Simulation summary

NaSc2NbO6 (R3) by PBEsol → Debye temperature Θ_D from the average sound velocity 560.5 K
NaGaSe2 (P-3m1) by BEEF-vdW → Debye temperature Θ_D from the average sound velocity 236.2 K
SrHfNb2O8 (C2/m) by HSE12s+SOC → Debye temperature Θ_D from the average sound velocity 324.8 K
Pb3Ge5 (Pmm2) by PBEsol → Debye temperature Θ_D from the average sound velocity 178.7 K
Ta2Mn (I4/mmm) by HSE06 → Debye temperature Θ_D from the average sound velocity 399.1 K
SrMg5Sb4 (P-3m1) by PBEsol → Debye temperature Θ_D from the average sound velocity 244.9 K
HfTiAl2 (P4/mmm) by PBEsol → Debye temperature Θ_D from the average sound velocity 406.1 K
Hf2O (P-3m1) by PBEsol → Debye temperature Θ_D from the average sound velocity 379.8 K
BaSr2Mg (P4/mmm) by PBEsol → Debye temperature Θ_D from the average sound velocity 151.8 K
LaCo2Si (R-3m) by HISS → Debye temperature Θ_D from the average sound velocity 319.1 K
LuZr3 (P-6m2) by HSE06 → Debye temperature Θ_D from the average sound velocity 291.4 K
LaYPdZn (F-43m) by PBEsol → Debye temperature Θ_D from the average sound velocity 197.4 K
BaPb3Se4 (Cmmm) by PBEsol → Debye temperature Θ_D from the average sound velocity 197.5 K
YZnIn2 (P4/mmm) by PBEsol → Debye temperature Θ_D from the average sound velocity 294.1 K
Au2CdSiS3Te (Cm) by PBEsol (remark: doubtful: it relaxed to a cell whose proportions differ from the given one's by over 8%) → Debye temperature Θ_D from the average sound velocity 169.1 K
Y3TiN4 (Cmmm) by PBEsol → Debye temperature Θ_D from the average sound velocity 681.6 K
BiInS2 (R3m) by PBEsol → Debye temperature Θ_D from the average sound velocity 174.3 K
SnZrBr6 (R-3) by AM05 → Debye temperature Θ_D from the average sound velocity 148.2 K
SrPb2Br5Cl (Cm) by PBEsol → Debye temperature Θ_D from the average sound velocity 105.2 K
Mg3Zn4S7 (R3m) by PBEsol → Debye temperature Θ_D from the average sound velocity 339.4 K
ordered In0.8Ga0.2As0.2P0.8 (Imm2) by PET-OMat-S (machine-learned potential) → Debye temperature Θ_D from the average sound velocity 294.6 K
RbRhSe2 (R-3m) by PBEsol → Debye temperature Θ_D from the average sound velocity 260.8 K
ordered Ga0.5Al0.5P0.5Sb0.5 (Pmm2) by PET-MAD-S 1.6 (machine-learned potential) → Debye temperature Θ_D from the average sound velocity 331.7 K
LiNiBr4 (I-4) by PBEsol (remark: not the ground state) → Debye temperature Θ_D from the average sound velocity 104.4 K
delafossite copper indium oxide (R-3m) by PET-OMAD-S (machine-learned potential) → Debye temperature Θ_D from the average sound velocity 316.9 K
MgAg2SiTe4 (I-4) by HISS → Debye temperature Θ_D from the average sound velocity 183.2 K
GaAl6P3As4 (C2/m) by r2SCAN → Debye temperature Θ_D from the average sound velocity 409.0 K
K2HgSiSe4 (I-42m) by PBEsol → Debye temperature Θ_D from the average sound velocity 169.6 K
W2IrCo (I4/mmm) by HSE06 → Debye temperature Θ_D from the average sound velocity 431.3 K
Ca2HfNbN4 (P2/m) by PBEsol → Debye temperature Θ_D from the average sound velocity 656.5 K
BeCd2Zn5Te8 (R3m) by PBEsol → Debye temperature Θ_D from the average sound velocity 210.1 K
GaAl2P2As (Imm2) by PET-OMAD-S (machine-learned potential) → Debye temperature Θ_D from the average sound velocity 415.6 K